Simulation summary

α-cristobalite SiO2(101) with a single-silanol density of 4.9 nm⁻², band of the symmetric C-H stretch of CH3 bonded to Si (2 modes per cell) at the reacting site after the step O-H* + SiMe3(OMe) → O-SiMe2(OMe)* + CH4, 1.6 nm² supercell | rev-vdW-DF2 (remark: not checked against measurements; the product may have lower forms) | integrated IR absorption intensity per cell, polarised along the surface normal 4.8 km/mol